Calculated properties

r2SCAN meta-GGA predicts that Sr2ZnIn3 (Cm) has a zz component of the Zn electric-field-gradient tensor in its principal axis system of 2.33 ×10²¹ V/m², a zinc electric field gradient (EFG) asymmetry parameter of 0.16, a Zn quadrupolar coupling constant CQ (absolute value) of 6.86 MHz and a highest nuclear quadrupole resonance frequency of zinc of 2.05 MHz. r2SCAN meta-GGA gives BaScAsH2 (#63) a zz component of the Ba electric-field-gradient tensor in its principal axis system of -3.66 ×10²¹ V/m², a barium electric field gradient (EFG) asymmetry parameter of 0.70, a Ba quadrupolar coupling constant CQ (absolute value) of 20.9 MHz, a highest nuclear quadrupole resonance frequency of barium of 11.3 MHz, a zz component of the Sc electric-field-gradient tensor in its principal axis system of -1.27 ×10²¹ V/m² and a scandium electric field gradient (EFG) asymmetry parameter of 0.05. r2SCAN meta-GGA gives Ca3Au14Bi (#156) a zz component of the Bi electric-field-gradient tensor in its principal axis system of -7.25 ×10²¹ V/m², a bismuth electric field gradient (EFG) asymmetry parameter of 0.00, a Bi quadrupolar coupling constant CQ (absolute value) of 74.0 MHz and a highest nuclear quadrupole resonance frequency of bismuth of 12.3 MHz. r2SCAN meta-GGA predicts that BaYSn2 (#123) has a zz component of the Ba electric-field-gradient tensor in its principal axis system of -3.03 ×10²¹ V/m², a barium electric field gradient (EFG) asymmetry parameter of 0.00, a Ba quadrupolar coupling constant CQ (absolute value) of 17.3 MHz, a highest nuclear quadrupole resonance frequency of barium of 8.65 MHz, a zz component of the Y electric-field-gradient tensor in its principal axis system of 7.03 ×10²¹ V/m² and an yttrium electric field gradient (EFG) asymmetry parameter of 0.00. r2SCAN meta-GGA gives Y2FeB10 (#55) a zz component of the Y electric-field-gradient tensor in its principal axis system of 3.50 ×10²¹ V/m², an yttrium electric field gradient (EFG) asymmetry parameter of 0.47, a zz component of the Fe electric-field-gradient tensor in its principal axis system of -0.85 ×10²¹ V/m² and an iron electric field gradient (EFG) asymmetry parameter of 0.83. r2SCAN+U predicts that Rb2NaUI6 (#14) has a zz component of the Rb electric-field-gradient tensor in its principal axis system of -1.17 ×10²¹ V/m², a rubidium electric field gradient (EFG) asymmetry parameter of 0.25, a Rb quadrupolar coupling constant CQ (absolute value) of 3.78 MHz, a highest nuclear quadrupole resonance frequency of rubidium of 1.91 MHz, a zz component of the Na electric-field-gradient tensor in its principal axis system of 0.137 ×10²¹ V/m² and a sodium electric field gradient (EFG) asymmetry parameter of 0.95. r2SCAN meta-GGA predicts that ordered In1.75Ga0.25Sn (#12) has a zz component of the Ga electric-field-gradient tensor in its principal axis system of 3.36 ×10²¹ V/m², a gallium electric field gradient (EFG) asymmetry parameter of 0.82, a Ga quadrupolar coupling constant CQ (absolute value) of 13.9 MHz and a highest nuclear quadrupole resonance frequency of gallium of 7.69 MHz. r2SCAN meta-GGA gives ordered La3In0.75Ga0.25 (#123) a zz component of the Ga electric-field-gradient tensor in its principal axis system of -1.03 ×10²¹ V/m², a gallium electric field gradient (EFG) asymmetry parameter of 0.00, a Ga quadrupolar coupling constant CQ (absolute value) of 4.25 MHz and a highest nuclear quadrupole resonance frequency of gallium of 2.12 MHz.